First-principles data

ωB97M-V//ωB97X-D3(BJ) predicts that the gas-phase ion-pair dissociation e⁻ + GeCl(NH2)3 → Ge(NH2)3⁺ + Cl⁻ + e⁻ (remark: not checked against measurements) has a thermodynamic energy threshold E_thr at 0 K of 6.71 eV.
ωB97M-V//ωB97X-D3(BJ) predicts that the gas-phase dissociative electron attachment e⁻ + B(OEt) → B⁻ + OEt (remark: not checked against measurements; a structure keeps a stray imaginary mode) has a thermodynamic energy threshold E_thr at 0 K of 5.96 eV.
PBE0-D3(BJ)//ωB97X-D3(BJ) gives the loss of Cl⁻ from BCl2Br on gas-phase electron attachment to leave neutral BClBr (remark: not checked against measurements) a thermodynamic energy threshold E_thr at 0 K of 1.47 eV.
B2GP-PLYP-D3(BJ)//ωB97X-D3(BJ) gives the gas-phase dissociative electron attachment e⁻ + PbMe → Pb + CH3⁻ (remark: not checked against measurements; an atom's spin-orbit lowering may be too small) a thermodynamic energy threshold E_thr at 0 K of 1.63 eV.